{"formula": "NaCuUTe3", "sg": "Cmcm", "xc": "r2SCAN+rVV10", "Cu–Te nearest-neighbor distance [Å]": 2.60, "U–Te nearest-neighbor distance [Å]": 3.06, "Na–Te nearest-neighbor distance [Å]": 3.27}
{"formula": "PdBrF", "sg": "R-3m", "xc": "r2SCAN+rVV10", "electron effective mass in the ab plane [m₀]": 1.1, "c-axis electron effective mass [m₀]": 1.4}
{"formula": "MoGa4", "sg": "Im-3m", "xc": "r²SCAN", "solar absorptance of an opaque sample [%]": 56, "luminous transmittance T_lum for a 10 nm thin film [%]": 23, "average interband ε₂ between 800 and 2500 nm": 11}
{"formula": "W2GaSi3", "sg": "P4mm", "xc": "r²SCAN", "average W Bader charge [e]": 0.14, "average Ga Bader charge [e]": 0.11, "average Si Bader charge [e]": -0.13}